First-principles data

HSEsol gives the neutral O vacancy (4-fold site) in γ-HAlO2 (Cmc2_1) (32 atoms per supercell) a calculated maximum gap around the Fermi energy of 4.414 eV and a calculated E_LUMO − E_HOMO of 4.414 eV. WC gives a TiW4(100) slab (C2/m) (6.5 Å thick film) a mean density of states in a window of roughly ±0.2 eV centred on EF of 1.248 states/eV per atom.